First-principles data

compound, symmetry, measured, functional, remark, E_form [eV atom⁻¹]
CePt, Cmcm, "formation enthalpy -207.6 kJ/mol (298 K, high temperature calorimetry)", DFT-PBEsol, -, -0.96
Ag3CsF6, Cmmm, -, DFT (LDA), -, -1.62
SrAu2ZnSn, C2, -, DFT (r2SCAN), -, -0.55
O6Pb2SnZr, Pmm2, -, DFT-PBEsol, -, -2.00
Sc7Te2V2, Imm2, -, PET-OMat-S (machine-learned potential), -, -0.28
Sc2InTe, P63/mmc, -, DFT (r2SCAN), -, -0.82
HfO6Pb2Sn, P4/mmm, -, r²SCAN+rVV10, doubtful: it includes the strain energy of another functional's geometry, -2.28
MoSSe5Ti2, P3m1, -, hybrid DFT (HSE06), doubtful: it includes the strain energy of another functional's geometry, -1.01
Ru5Ga3, Cmmm, -, DFT-PBEsol, -, -0.12
Ge2Sn, P6222, -, MS1, -, 0.25
Gd3In2Pd6Sn3, Pmmn, -, PBE+U, -, -0.73
InNb3Ru4, R-3m, -, rMS-RPBEl, doubtful: it includes the strain energy of another functional's geometry, -0.26
C28Cl14O6, P21/c, -, MS-PBEl, doubtful: it includes the strain energy of another functional's geometry, -0.13
AsMo2N, Pmm2, -, DFT (r2SCAN), -, -0.13
Al8Cr, I4/mmm, -, hybrid DFT (HSE06), doubtful, -0.02
Ag3Ba4Rh, R-3m, -, DFT (r2SCAN), -, -0.21